DFT results

- RbCdBiBr6 [P312]: DFT (LDA) (remark: doubtful: it relaxed to a cell whose proportions differ from the given one's by over 8%) enthalpy of formation -1.3 eV atom⁻¹
- Cu2TiSe2Te [Imm2]: DFT-PBEsol computed energy band gap 0.3 eV
- Au4BSi [C2/m]: r2SCAN+rVV10 computed energy band gap 0.0 eV
- LaPtAu2 [C2/c], P = 4.5 GPa: DFT-r2SCAN DOS within ~0.2 eV of EF 0.371 states/eV per atom